First-principles data

[PBE0-D3(BJ)/SMD//B3LYP-D4 with no outer waters and a literature proton hydration energy] the aqueous half-reaction [WO2F2(OH)2]²⁻ + e⁻ ⇌ [WO2F2(OH)2]³⁻ (remark: the same calculation in ωB97M-V/SMD missed its lab check; the method's mean absolute error on like measurements is 0.38 V): E°_red (vs. SHE) = -2.34 V
[r2SCAN on HSE06 geometries] alpha-Al2O3 (R-3c), La on Al's site next to a vacancy of O, charge +1, spin 1/2, about C1 symmetry, nucleus: Al with 5 O at 1.78 to 2.00 Å, 2.94 Å from the atom with the most spin: Voronoi atomic spin population ρ = 0.156 electrons
[DD-r2SCAN] diamond cubic Si, C_Si–Co_i, most stable configuration of each charge state: Ω_rel at q = 0 = -23.9 Å^3, lowest (most negative or least positive) strain derivative of the formation energy among defect orientations, (001) biaxial tension, q = 0 = 150 meV/%, maximum dE_f/dε over defect orientations for biaxial tensile strain in the (001) plane, charge state 0 = 262 meV/%, dE_f/dε for uniaxial stress ∥ [110] (ε > 0 in tension, q = 0, min. over orientations) = 70 meV/%, strain derivative of the defect formation energy for uniaxial stress along [110] (tensile strain positive), charge state 0, maximum over defect orientations = 142 meV/%
[DD-r2SCAN + one-dimensional multiphonon theory with HSE06 coupling] m-ZrO2, Se_O, 3-coordinate O site, mean O–Zr bond length 2.09 Å, spin-only moments 1 μB (charge +1) and 0 μB (charge 0) (remark: it has rearranged away from the named sites; one charge is never the lowest (negative U); the host also self-traps holes; from an extrapolated curve; such values missed their lab check badly, and real capture can be far faster): σp (direct multiphonon, 300 K, q = 0) = 8.3e-22 cm²